At the r²SCAN level, Co3 Hf4 Mn1 [Pmmm, #47] shows a net spin moment of 0.29 Bohr magnetons per atom.
At the r²SCAN level, Hf5 Ru4 V1 [P4/mmm, #123] shows a net spin moment of 0.00 Bohr magnetons per atom.
At the r2SCAN+U level, Bi1 Fe1 O7 Y2 [Imma, #74] shows a net spin moment of 0.00 Bohr magnetons per atom.
According to r²SCAN, Fe3 Si5 Y2 [P4/mnc, #128] has a net spin moment of 0.00 Bohr magnetons per atom.
According to r²SCAN, Cu1 Ni5 Pt4 [C2/m, #12] has a net spin moment of 0.55 Bohr magnetons per atom.
At the r2SCAN+U level, Cl2 Mn1 O6 Rb2 V2 [Iba2, #45] shows a net spin moment of 0.00 Bohr magnetons per atom.
At the r²SCAN level, Co2 Mn1 Sc6 [Immm, #71] shows a net spin moment of 0.00 Bohr magnetons per atom.
According to r²SCAN, Mn7 Ru6 [C2, #5] has a net spin moment of 0.00 Bohr magnetons per atom.
At the r2SCAN+U level, LaNiO3 [Pnma] shows a net spin moment of 0.20 Bohr magnetons per atom.
At the r²SCAN level, PuCo2Si2 [I4/mmm] shows a net spin moment of 0.00 Bohr magnetons per atom.
According to r²SCAN, Li4 Np3 Se8 Y1 [R$\bar{3}$m, #166] has a net spin moment of 0.75 Bohr magnetons per atom.
According to r2SCAN+rVV10, CH$_{6}$O$_{8}$P$_{2}$Pu [P2$_{1}$/c, #14] has a net spin moment of 0.22 Bohr magnetons per atom.
At the r2SCAN+U level, olivine-type MgMnGeO$_{4}$ shows a net spin moment of 0.00 Bohr magnetons per atom.
At the r2SCAN+U level, Mo3 O8 Tl1 [C2/m, #12] shows a net spin moment of 0.00 Bohr magnetons per atom.
At the r²SCAN level, Ni5 Pt2 Rh2 [C2/m, #12] shows a net spin moment of 0.79 Bohr magnetons per atom.
According to r²SCAN, In2 Ir2 O7 [Fd$\bar{3}$m, #227] has a net spin moment of 0.18 Bohr magnetons per atom.
According to r2SCAN+U+rVV10, Br6 Na2 Pb1 V1 [R3, #146] has a net spin moment of 0.30 Bohr magnetons per atom.
At the r²SCAN level, As3 O14 Sr5 [P6$_{3}$/m, #176] shows a net spin moment of 0.05 Bohr magnetons per atom.
At the r²SCAN level, Ge1 Y1 [Cmcm, #63] shows a net spin moment of 0.04 Bohr magnetons per atom.
According to r2SCAN+U, Ba2 Eu1 O6 Pu1 [P2$_{1}$/c, #14] has a net spin moment of 0.00 Bohr magnetons per atom.
According to r2SCAN+U, Mn2Si(P2O7)2 [C2/c] has a net spin moment of 0.00 Bohr magnetons per atom.
At the r²SCAN level, Ir1 O6 Sr3 Zn1 [C2/c, #15] shows a net spin moment of 0.09 Bohr magnetons per atom.
According to r²SCAN, InRuF6 [R-3] has a net spin moment of 0.12 Bohr magnetons per atom.
According to r2SCAN+U, Ca1 Mn1 O4 Si1 [Pnma, #62] has a net spin moment of 0.00 Bohr magnetons per atom.
According to r²SCAN, Al1 Co8 Nb3 [P3m1, #156] has a net spin moment of 1.13 Bohr magnetons per atom.
At the r²SCAN level, Au1 C2 Cu1 Sc4 [P$\bar{6}$m2, #187] shows a net spin moment of 0.11 Bohr magnetons per atom.
According to r²SCAN, Am2 Cl1 F6 [C2/m, #12] has a net spin moment of 1.22 Bohr magnetons per atom.
According to r²SCAN, In1 Ti6 W1 [R$\bar{3}$m, #166] has a net spin moment of 0.00 Bohr magnetons per atom.
According to r²SCAN, Co1 Y5 [C2/m, #12] has a net spin moment of 0.00 Bohr magnetons per atom.
According to r²SCAN, As1 At1 Mn1 O2 [P2$_{1}$/m, #11] has a net spin moment of 0.00 Bohr magnetons per atom.
At the r²SCAN level, Al1 Ba1 F6 [Fm$\bar{3}$m, #225] shows a net spin moment of 0.00 Bohr magnetons per atom.
At the r²SCAN level, Sc3ZrMn8 [P1] shows a net spin moment of 0.05 Bohr magnetons per atom.